Computed values

With DFT (r2SCAN), we obtain for orthorhombic Ti₃CrNiH₅ (space group Imm2) a volume per atom of 9 A^3/atom.

Calculations on LaRhBe4Si2 (space group P4/mmm) with r2SCAN+rVV10 yield a volume per atom of 14 A^3/atom.

Calculations on Ag2SrSiS4 (space group I-42m) with DFT (r2SCAN) yield a volume per atom of 22 A^3/atom.

With DFT (r2SCAN), we obtain for orthorhombic Ga₃AsS₃ (space group Pmn2₁) a volume per atom of 23 A^3/atom.

Calculations on rhombohedral InRhS₂ (space group R3m) with DFT (PBE) yield a volume per atom of 20 A^3/atom.

With r2SCAN+rVV10, we obtain for rhombohedral CaMgP₂Se₆ (space group R3) a volume per atom of 25 A^3/atom.

Calculations on monoclinic Ta₂NiH (space group C2/m) with DFT (r2SCAN) yield a volume per atom of 12 A^3/atom.

Calculations on orthorhombic Rb₃PdF₅ (space group Pnma) with r2SCAN+rVV10 yield a volume per atom of 20 A^3/atom.